First-principles data

crystal	symmetry	system	functional	result	observed
HgZn6Te7	R3m	-	MACE-MPA-0 (machine-learned potential)	volume 30.8 Å³ per atom	-
LuVNO	P4/mmm	-	r2SCAN	formation energy -2.19 eV per atom	-
YSc3O6	R-3	-	PBEsol	shear modulus (Hill average) 77.57 GPa; Young's modulus (Hill average) 197.3 GPa; elastic constant C11 311.7 GPa; elastic constant C12 122.0 GPa; elastic constant C13 70.48 GPa	-
Mg4Pt2PdCu	R-3m	-	r2SCAN	elastic constant C33 208.3 GPa; elastic constant C44 27.35 GPa; Poisson's ratio (Hill average) 0.379; longitudinal speed of sound in a polycrystal 4.114 km/s; transverse speed of sound in a polycrystal 1.813 km/s; elastic Debye temperature 244.7 K	-
InP	-	+4.5% [001]/[110] shear strain	GLLB-SC	electron effective mass 0.08 electron masses	unstrained InP (F-43m): electron mass 0.077 m_e (at Γ)
GePoTe	P21/m	-	rev-vdW-DF2	mean distance from the Po site to its 3 nearest neighbours 3.084 Å	-
ordered Ba0.25Sr0.75O2	Pmm2	+1.12% [001]/[100] shear strain	HSE06	calculated band gap 4.16 eV	-
Ga3N2As	R32	-	r²SCAN+rVV10	formation energy -0.13 eV per atom	-
GaBr2	C2/m	under 6 GPa pressure	r²SCAN+rVV10	volume 25.8 Å³ per atom	-
La3Cu2Zn4	C2/m	+2.4% [100]/[010] shear strain	HISS	calculated band gap 0.00 eV	-
VTiMoS6	P3m1	-	LDA	magnetic moment 0.02 μB per atom	-
Ti6CoPd	Pm-3	-	LDA	density of states within about 0.2 eV of the Fermi level 1.395 states/eV per atom	-
Co2Pd2Cu3	Imm2	+2% axial strain in the [100] direction	EAM (force field)	volume 12.7 Å³ per atom	-
orthorhombic perovskite BaTiO3	-	-	HSE06	electron effective mass 0.72 electron masses	BaTiO3 (P4mm): electron mass 6.5 m_e (n-type)
BaNiO2	Cmcm	+1.6% biaxial strain parallel to (100)	PBEsol	mean in-plane stress, positive in tension 2.829 GPa	-
MgPb3TeSe3	Pm	-	PET-OMAD-S (machine-learned potential)	bulk modulus 37 GPa	-